First-principles data

[PET-OMat-S (machine-learned potential)] NiCu5 [#187]: volume = 11.6 Å³ per atom